Computed values

compound; symmetry; theory; remark; result
TiV3Mo2C3; P3m1; r²SCAN; -; "crystal density 6.783 g/cc; average nearest-neighbour interatomic distance 2.062 Å; lattice parameter a 2.959 Å; c-axis lattice parameter 13.84 Å; avg. NN distance at the V site (3 neighbors) 2.032 Å"
CuInNi2; P4/mmm, tetragonal; r²SCAN; -; "crystal density 9.513 g/cc; average nearest-neighbour interatomic distance 2.603 Å; lattice parameter a 3.821 Å; c-axis lattice parameter 3.536 Å; minimum pair distance r_min around Ni sites 2.603 Å"
ZnHfO3; R3c; r²SCAN; -; "crystal density 8.398 g/cc; average nearest-neighbour interatomic distance 2.002 Å; lattice parameter a 5.283 Å; c-axis lattice parameter 14.33 Å; avg. NN distance at the Hf site (6 neighbors) 2.091 Å"
NiPt3Al8; Pm-3m; r²SCAN; -; "crystal density 7.175 g/cc; average nearest-neighbour interatomic distance 2.478 Å; lattice parameter a 5.838 Å; avg. NN distance at the Ni site (8 neighbors) 2.452 Å"
AsBi3CdGe2Mg; P1, triclinic; PBEsol; -; "crystal density 6.522 g/cc; average nearest-neighbour interatomic distance 2.606 Å; lattice parameter a 6.282 Å; b-axis lattice constant 6.547 Å; c-axis lattice parameter 7.503 Å; average distance between As and its 4 nearest neighbours 2.539 Å"
InSb3N2As2; P3m1; r²SCAN; -; "crystal density 5.073 g/cc; average nearest-neighbour interatomic distance 2.388 Å; lattice parameter a 3.629 Å; Sb-site bond distance averaged over the first neighbor shell 2.381 Å"
Ti2MoB2; P4/mbm; r²SCAN; -; "crystal density 6.184 g/cc; average nearest-neighbour interatomic distance 2.168 Å; lattice parameter a 6.021 Å; c-axis lattice parameter 3.160 Å; avg. NN distance at the Mo site (12 neighbors) 2.628 Å"
Ag2IrMg6; P-3m1, trigonal; r²SCAN; -; "crystal density 5.586 g/cc; average nearest-neighbour interatomic distance 2.735 Å; lattice parameter a 4.664 Å; c-axis lattice parameter 8.736 Å; avg. NN distance at the Ag site (14 neighbors) 3.053 Å"
C4SiTaTi6; P-6m2, hexagonal; r²SCAN; -; "crystal density 6.035 g/cc; average nearest-neighbour interatomic distance 2.229 Å; lattice parameter a 3.044 Å; c-axis lattice parameter 18.66 Å; avg. NN distance at the Ta site (12 neighbors) 3.040 Å"
OS7Si4; P1, triclinic; PBEsol; -; "crystal density 2.340 g/cc; average nearest-neighbour interatomic distance 2.002 Å; lattice parameter a 5.647 Å; b-axis lattice constant 5.663 Å; c-axis lattice parameter 7.842 Å"
As2KMg4P; P4/mmm, tetragonal; r²SCAN; -; "crystal density 2.667 g/cc; average nearest-neighbour interatomic distance 2.753 Å; lattice parameter a 4.390 Å; c-axis lattice parameter 10.25 Å; avg. NN distance at the K site (20 neighbors) 4.034 Å"
BaLa4O9Sr2; R3, rhombohedral; r²SCAN; -; "crystal density 5.548 g/cc; average nearest-neighbour interatomic distance 2.368 Å; lattice parameter a 6.253 Å; c-axis lattice parameter 26.84 Å; average distance between Ba and its 3 nearest neighbours 2.575 Å; average distance between Sr and its 3 nearest neighbours 2.508 Å"
IrLu; P6_3/mmc, hexagonal; PBEsol; -; "crystal density 14.42 g/cc; average nearest-neighbour interatomic distance 2.718 Å; lattice parameter a 4.317 Å; c-axis lattice parameter 5.239 Å; avg. NN distance at the Lu site (6 neighbors) 2.816 Å"
InKS2; R3m, rhombohedral; r²SCAN; -; "crystal density 3.761 g/cc; average nearest-neighbour interatomic distance 2.787 Å; lattice parameter a 3.881 Å; c-axis lattice parameter 22.14 Å; avg. NN distance at the K site (6 neighbors) 3.176 Å"
AlIn3Sb4; I-42m, tetragonal; r²SCAN; -; "crystal density 5.299 g/cc; average nearest-neighbour interatomic distance 2.741 Å; lattice parameter a 6.457 Å; c-axis lattice parameter 12.90 Å; avg. NN distance at the Sb site (4 neighbors) 2.797 Å"
BiInSbTe; P-1, triclinic; PBEsol; -; "crystal density 7.786 g/cc; average nearest-neighbour interatomic distance 2.958 Å; lattice parameter a 4.350 Å; b-axis lattice constant 7.024 Å; c-axis lattice parameter 9.068 Å; average distance between Sb and its 6 nearest neighbours 3.115 Å"
AsKTe2; R3m, rhombohedral; r²SCAN; -; "crystal density 4.720 g/cc; average nearest-neighbour interatomic distance 3.081 Å; lattice parameter a 4.265 Å; c-axis lattice parameter 24.73 Å; avg. NN distance at the K site (6 neighbors) 3.534 Å"
HfZrVN2; R3m; r²SCAN; -; "crystal density 9.169 g/cc; average nearest-neighbour interatomic distance 2.171 Å; lattice parameter a 3.136 Å; c-axis lattice parameter 22.24 Å; avg. NN distance at the V site (3 neighbors) 2.072 Å"
Nb2Sb3Ta; Imm2, orthorhombic; r²SCAN; -; "crystal density 9.548 g/cc; average nearest-neighbour interatomic distance 2.793 Å; lattice parameter a 3.724 Å; b-axis lattice constant 3.724 Å; c-axis lattice parameter 36.72 Å; avg. NN distance at the Sb site (6 neighbors) 2.804 Å"
Ir2Pt; P-3m1, trigonal; PBEsol; -; "crystal density 22.28 g/cc; average nearest-neighbour interatomic distance 2.687 Å; lattice parameter a 2.731 Å; c-axis lattice parameter 6.686 Å; avg. NN distance at the Pt site (12 neighbors) 2.747 Å"
HfSe6Ti; Pm, monoclinic; r²SCAN+D3(BJ); -; "crystal density 6.430 g/cc; average nearest-neighbour interatomic distance 2.493 Å; lattice parameter a 5.361 Å; b-axis lattice constant 3.640 Å; c-axis lattice parameter 9.350 Å; conventional unit-cell parameter β 97.61 degrees"
FeGa5La; P4/mmm, tetragonal; r²SCAN; "not the ground state; doubtful"; "crystal density 6.916 g/cc; average nearest-neighbour interatomic distance 2.651 Å; lattice parameter a 4.310 Å; c-axis lattice parameter 7.023 Å; avg. NN distance at the La site (12 neighbors) 3.098 Å"
Hf3C2P; P-3m1; r²SCAN; -; "crystal density 11.51 g/cc; average nearest-neighbour interatomic distance 2.361 Å; lattice parameter a 3.383 Å; c-axis lattice parameter 8.598 Å; avg. NN distance at the P site (6 neighbors) 2.617 Å"
CdHg4Mg2S7; R3m, rhombohedral; r²SCAN; -; "crystal density 5.645 g/cc; average nearest-neighbour interatomic distance 2.513 Å; lattice parameter a 4.139 Å; c-axis lattice parameter 70.67 Å; avg. NN distance at the S site (4 neighbors) 2.532 Å"